Compound  Symmetry  System  Functional  Result
wolframite-type FeVO4  P2/c  (010) surface  r²SCAN+U  surface energy 0.74 J m⁻²
orthorhombic AlNaTe3  #62  -  HSE06  theoretical bandgap 1.56 eV
orthorhombic Ga2Cd3As2Se2S  #31  -  DD-r²SCANH with spin-orbit coupling  theoretical bandgap 1.19 eV
tetragonal Mn4CrSiB2  #140  -  r2SCAN  V/N 10.3 Å³/atom
orthorhombic Sc2SbSe  #59  -  r2SCAN  Fermi velocity (RMS average) 4.76 10⁵ m/s; a-axis plasma frequency 2.79 eV; Drude plasma frequency for E ∥ b 3.97 eV; c-axis plasma energy ħω_p 3.02 eV
rhombohedral Os4BaK2O12  #148  -  r²SCAN+rVV10  theoretical bandgap 0.88 eV
orthorhombic LiSi3B6  #64  -  r2SCAN  density 2.35 g/cm³; E_hull (compound itself excluded from the hull) 31 meV per atom; cohesive energy 5.42 eV per atom
tetragonal Nb4HfC4N  #139  -  r2SCAN  ρ(300 K) 36.6 μΩ cm
rhombohedral Sc2CuAsSe2  #160  wavelength: 248  HSE06 with independent particles  α at 248 nm based on the HSE06 electronic structure 94.23 per μm; ε∞ (HSE06-IPA) 10.47
A15 Nb3Ga  Pm-3n  -  r2SCAN  magnetic moment per atom 0.00 μB per atom
B2P2O7F2  P3  -  HSE06  theoretical bandgap 8.91 eV
CaTi2O5  Cmcm  -  HSEsol  magnetic moment per atom 0.00 μB per atom
trigonal NbTaBaO6  #147  -  r²SCANh  V/N 15.6 Å³/atom
tetragonal Ba3Li2Te2F4  #139  -  r2SCAN  incompressibility 42 GPa
triclinic Ga2O2NCl5  #2  -  r²SCAN+rVV10  density 2.44 g/cm³; E_hull (compound itself excluded from the hull) 16 meV per atom; cohesive energy 3.44 eV per atom
Ag2ZnGeS4  P-42m  (101) surface  r2SCAN  surface energy 0.47 J m⁻²